Calculated properties

DFT (PBEsol) run on monoclinic HfTi5N6 in C2/m, no. 12, (100) slab, 9.0 Å film finished: surface energy = 2.92 J/m^2
r2SCAN+D3(BJ) run on hexagonal ZrMoS4 in P-6m2, no. 187, P replacing S (P_S) (next to 3 Mo), 1 in 16 finished: substitutional energy = 1.59 eV
DFT (PBEsol) run on MnSb in P63/mmc, (11-20) surface, 4.0 Å film finished: electronic DOS in a window of about ±0.4 eV centered on the Fermi energy = 0.715 states/eV per atom, near-EF spin polarization = -27.52 %, max. atomic spin moment ms = 3.010 μB
DFT (PBEsol) run on orthorhombic W2Ta3 in Fmmm, no. 69 finished: electronic DOS in a window of about ±0.4 eV centered on the Fermi energy = 0.855 states/eV per atom